Task: estimate the r2SCAN+D3(BJ)-ATM result for orthorhombic perovskite SrNbO3.
Answer: formation enthalpy -3.1 eV/atom